Calculated properties

K2WBr5Cl [I4mm] by r²SCAN (remark: doubtful: the cell and its end members may not have kept one structure) → energy of mixing from K2WCl6 and K2WBr6 in the Fm-3m structure 2.038 meV/atom